Simulation summary

According to PBE+U, V5AgO8 (space group Pmna) has a mean atomic volume of 12 Å3/atom. At the rev-vdW-DF2 level, InBNP (space group Pmm2) shows a mean atomic volume of 18 Å3/atom.